Calculations on a Ga2AlAs2Sb(100) slab (space group Pmn2_1) (8.2 Å thick layer) with DFT-PBE yield a theoretical smallest direct gap of 1.039 eV.
With PBE+D3(BJ), we obtain for a sheet of 3R-MoSSe (space group R3m) (4 layers) a cleavage energy of 0.6 J/m2.
Calculations on a HfTa2C3(001) slab (space group I4/mmm) (20.2 Å thick layer) with DFT-PBEsol yield a work function of 3.7 eV.
With DFT-PBEsol, we obtain for a Co3Si2(11-20) slab (space group P-6m2) (7.5 Å thick layer) a net moment of 0.4 μB/atom.
Calculations on FeCoB (space group Fmmm) with DFT-PBEsol yield a density of states within about 0.4 eV of the Fermi level of 0.879 states/eV per atom, a spin polarisation near the Fermi level of -26.35 % and a largest spin moment on one atom of 1.734 μB.
With DFT-PBEsol, we obtain for HfSiC2 (space group P3m1) a hole mass (harmonic mean over directions) of 0.921 m_e, a shear modulus (Hill average) of 62.65 GPa, a Young's modulus (Hill average) of 167.7 GPa, an elastic constant C11 of 288.8 GPa and an elastic constant C12 of 102.6 GPa.
With DFT-PBE, we obtain for the (100) surface of TiSi (space group Cmmm) (7.3 Å film) a mean distance to the nearest neighbour of 2.629 Å, a distance between the film's outermost nuclei of 5.504 Å and a shortest distance between two atoms of 2.595 Å.
With DFT-HSE06, we obtain for In4Ga3AlN8 (space group Cm) a theoretical widest gap near the Fermi level of 1.701 eV and a theoretical gap between filled and empty levels of 1.701 eV.
Calculations on a LaCuSbO(100) slab (space group P4/nmm) (6.1 Å thick layer) with PW91 yield a work function of 2.5 eV.
Calculations on Ga substituting for Ge in Ge3N4 (space group I-43d) (1 in 12) with DFT-PBE yield a substitution energy of 0.5 eV.
Calculations on Ge3ZnO4 (space group Pmm2) with mBJ yield a hole mass (harmonic mean over directions) of 0.816 m_e.
With LDA (VWN), we obtain for a Zr3Cd(111) slab (space group Pm-3m) (10.1 Å thick layer) a density of states within about 0.2 eV of the Fermi level of 1.207 states/eV per atom.
Calculations on a CoNiSi4(11-20) slab (space group R-3m) (7.5 Å thick layer) with MACE-MPA-0 (machine-learned potential) yield a surface energy of 1.4 J/m2.
Calculations on Zn4SSeTe2 (space group Amm2) with PET-OMat-S (machine-learned potential) yield a bulk modulus of 51 GPa.
With DFT-PBEsol, we obtain for an YAgSb2(100) slab (space group P4/nmm) (6.4 Å thick layer) a work function of 4.3 eV.
Experiment gives Mn3O4 (I41/amd) an ordered moment of 3.25 μB (hausmannite, for Mn, 4.7 K, octahedral B' site). With DFT-r2SCAN, we obtain for Mn3O4 (space group I41/amd) (remark: not the ground state) a largest spin moment on one atom of 3.975 μB.
With DFT-PBEsol, we obtain for an α-magnesium dihydride(001) slab (4.5 Å thick layer) a surface energy of 0.9 J/m2.
With DFT-PBEsol, we obtain for an isolated sheet of InGaS2 (space group R3m) (2-layer) a hole mass (harmonic mean over directions) of 3.974 m_e.
With PET-MAD-S 1.6 (machine-learned potential), we obtain for In3AlN4 (space group P3m1) a volume of 14 Å³/atom.
With PBE0, we obtain for a sheet of β-MgCl2 (space group P-3m1) (2 layers) an ionization energy of 9.5 eV.
With DFT-PBEsol, we obtain for As2CrO6 (space group P-31m) a density of 5.413 g/cm³.
With PBE+D3(BJ), we obtain for Bi2Sb2SeTe5 (space group Pm) a volume of 32 Å³/atom.
Calculations on Mg2CdC3N6 (space group C2/m) with PET-OMat-S (machine-learned potential) yield an energy of formation of -0.5 eV/atom.
Calculations on a neutral Si vacancy (site 3 of 6) in Ti2TaNbSi8 (space group Cm) (24-atom cell, chemical potentials of the pure elements) with DFT-PBEsol yield a defect formation energy of 0.7 eV.